Simulation summary

At the vdW-DF3-opt1 level, a cadmium atom occupying a palladium lattice site (Cd_Pd) (site 1 of 3) in Sr2Pd4ZnP3 (P-4m2, #115) (1 in 16) shows a ΔE_sub of 0.9 eV.

According to PBEsol, W substituting for Ag (5-fold site) in Ag6GeSO8 (I41/amd) (1 in 12) has a ΔE_sub of 0.2 eV.

According to r2SCAN+D3(BJ), a nitrogen atom occupying a selenium lattice site (N_Se) (site 5 of 5) in ZrSSe (P3m1, #156) (1 in 15) has a ΔE_sub of 1.1 eV.

According to r²SCAN, Sc substituting for Y in La2Y2Lu2O9 (P-3m1) (1 in 6) has a ΔE_sub of 0.6 eV.

At the HSE06 level, an antimony atom occupying a selenium lattice site (Sb_Se) (3-fold site) in Ga2Se3 (I41md, #109) (1 in 24) (remark: doubtful: it includes the strain energy of another functional's geometry) shows a ΔE_sub of 2.2 eV.

According to PBEsol, an aluminum atom occupying a cadmium lattice site (Al_Cd) (site 2 of 3) in Cd3Zn2S3Te2 (Cm, #8) (1 in 9) (remark: doubtful) has a ΔE_sub of 0.4 eV.

According to OFR2, a bismuth atom occupying a selenium lattice site (Bi_Se) (site 3 of 4) in MgCd5Se4Te2 (P3m1, #156) (1 in 12) (remark: doubtful: it includes the strain energy of another functional's geometry) has a ΔE_sub of 2.6 eV.

At the PBEsol level, Bi substituting for Ti in C54 TiSi2 (Fddd) (1 in 12) shows a ΔE_sub of 5.8 eV.

According to HSE06, a bismuth atom occupying a tellurium lattice site (Bi_Te) (6-fold site) in K2Te3 (Pnma, #62) (1 in 24) has a ΔE_sub of 0.4 eV.

At the MACE-MPA-0+D3(BJ) (machine-learned potential) level, a platinum atom occupying a silver lattice site (Pt_Ag) in AgHg2AlTe4 (I-42m, #121) (1 in 4) shows a ΔE_sub of 0.7 eV.

At the SevenNet-0 (machine-learned potential) level, a selenium atom occupying a sulfur lattice site (Se_S) in chalcopyrite CuGaS2 (I-42d, #122) (1 in 16) shows a ΔE_sub of 0.3 eV.

At the LDA level, Ba substituting for Y in YRhH6 (R-3m) (1 in 4) (remark: doubtful: it includes the strain energy of another functional's geometry) shows a ΔE_sub of 2.3 eV.

At the LDA level, a gold atom occupying a rhodium lattice site (Au_Rh) in Rh4GaAl3 (P4/mmm, #123) (1 in 16) (remark: doubtful: it includes the strain energy of another functional's geometry) shows a ΔE_sub of 2.2 eV.

According to r2SCAN+SOC, a thallium atom occupying a tin lattice site (Tl_Sn) in Cs2SrSn2S4 (C2/m, #12) (1 in 6) (remark: doubtful: it includes the strain energy of another functional's geometry) has a ΔE_sub of 0.4 eV.

At the PBEsol level, Cr substituting for Mo in TiTa2Mo6 (P-31m) (1 in 18) shows a ΔE_sub of 0.5 eV.

According to MACE-MPA-0 (machine-learned potential), a calcium atom occupying a gadolinium lattice site (Ca_Gd) in GdAl2Si2 (P-3m1, #164) (1 in 6) has a ΔE_sub of 0.6 eV.